CrB-type tantalum monoboride by BEEF-vdW (remark: doubtful) => avg. Fermi velocity vF 6.030 10⁵ m/s